First-principles data

Within DD-PBE0 on HSE06 geometries, iron on the gallium site neighboring phosphorus on the nitrogen site in wurtzite gallium nitride [No. 186] (charge +1, spin 2, about C3v symmetry, nucleus: Ga with 4 N at 1.96 Å, 5.58 Å from the atom with the most spin) (remark: may be spin-contaminated) is found to have a ⁶⁹Ga quadrupole coupling constant of 0.04 MHz and a net spin within the atom's Voronoi cell of 0.000 electrons.